{"formula": "amorphous In-Zn oxide (In:Zn = 2:1)", "case": "In atom (bonded to 5 O; 3.43 Å from the defect) at an O vacancy holding one H (charge +1; as H on metal; the missing O was bonded to 3 In; nearest metals In at 2.0 Å, In at 2.3 Å, In at 3.4 Å, In at 3.6 Å and In at 3.8 Å)", "xc": "r2SCAN", "remark": "such values missed their lab check, which had only other elements; a learned potential made the glass", "quadrupole coupling C_Q of ¹¹⁵In [MHz]": 119, "field-gradient asymmetry η": 0.22}
{"formula": "amorphous 10:1:1 indium-gallium-zinc oxide", "case": "In atom (with a share of the trapped electrons; neighbours O at 2.16, 2.19, 2.22 and 2.28 Å; nearest metal In at 2.95 Å; 2.94 Å from the defect) at interstitial H (charge -1; as a hydroxyl; nearest metals In at 2.4 Å, In at 2.5 Å, In at 2.7 Å, In at 2.9 Å and Ga at 3.2 Å)", "xc": "r2SCAN", "remark": "such values missed their lab check, which had only other elements; a learned potential made the glass; it may ionize in a larger cell; metals trap two of the electrons, and in HSE06 such forms are almost never as stable as charge +1; includes a lasting rearrangement of the glass; the sign means little, as η is near 1", "quadrupole coupling C_Q of ¹¹⁵In [MHz]": 87, "field-gradient asymmetry η": 0.69}
{"formula": "amorphous InGaO_x (In/Ga = 2/1)", "case": "In atom (bonded to 6 O at 2.12 to 2.33 Å), defect-free, melt-quenched sample 4", "xc": "r2SCAN", "remark": "such values missed their lab check, which had only other elements; a learned potential made the glass", "quadrupole coupling C_Q of ¹¹⁵In [MHz]": -133, "field-gradient asymmetry η": 0.53}
{"formula": "amorphous InZnO_x (In/Zn = 5/1)", "case": "In atom (bonded to 5 O; 2.85 Å from the defect) at two interstitial H from a split H2 (charge 0; as one H on metal and a hydroxyl; the metals nearest to either H are In at 1.8 Å, Zn at 2.3 Å, Zn at 2.4 Å, In at 2.8 Å and In at 2.8 Å)", "xc": "LAK on r²SCAN geometries", "remark": "such values missed their lab check, which had only other elements; a learned potential made the glass", "quadrupole coupling C_Q of ¹¹⁵In [MHz]": -250}
{"formula": "amorphous InGaO_x (In/Ga = 3/1)", "case": "In atom (with a share of the trapped electrons; neighbours O at 2.14, 2.31, 2.31 and 2.45 Å; nearest metal In at 2.91 Å; 4.28 Å from the defect) at interstitial H (charge -1; as a hydroxyl; nearest metals Ga at 2.7 Å, Ga at 2.7 Å, In at 2.8 Å, In at 2.8 Å and Ga at 3.2 Å)", "xc": "r2SCAN", "remark": "such values missed their lab check, which had only other elements; a learned potential made the glass; metals trap two of the electrons, and in HSE06 such forms are almost never as stable as charge +1; includes a lasting rearrangement of the glass; the sign means little, as η is near 1", "quadrupole coupling C_Q of ¹¹⁵In [MHz]": 332, "field-gradient asymmetry η": 0.99}
{"formula": "amorphous In-Ga-Zn oxide (In:Ga:Zn = 3:2:1)", "case": "In atom (bonded to 5 O; 3.47 Å from the defect) at interstitial H (charge +1; as a hydroxyl; nearest metals Ga at 2.2 Å, Ga at 2.4 Å, Zn at 2.5 Å, In at 3.0 Å and In at 3.0 Å)", "xc": "LAK on r²SCAN geometries", "remark": "such values missed their lab check, which had only other elements; a learned potential made the glass; the sign means little, as η is near 1", "quadrupole coupling C_Q of ¹¹⁵In [MHz]": 189}
{"formula": "amorphous form of In2O3", "case": "In atom (bonded to 4 O; to 5 O without the defect; 2.49 Å from the defect) at an O vacancy (charge 0; the missing O was bonded to 3 In; nearest metals In at 1.9 Å, In at 2.0 Å, In at 2.3 Å, In at 2.5 Å and In at 3.4 Å)", "xc": "HSE06 on r²SCAN geometries", "remark": "such values missed their lab check, which had only other elements; a learned potential made the glass; it may ionize in a larger cell; includes a lasting rearrangement of the glass", "quadrupole coupling C_Q of ¹¹⁵In [MHz]": -149}
{"formula": "amorphous In-Ga oxide (In:Ga = 1:2)", "case": "In atom (bonded to 6 O at 2.09 to 2.30 Å), defect-free, quenched sample 6", "xc": "r2SCAN", "remark": "such values missed their lab check, which had only other elements; a learned potential made the glass", "quadrupole coupling C_Q of ¹¹⁵In [MHz]": 109, "field-gradient asymmetry η": 0.73}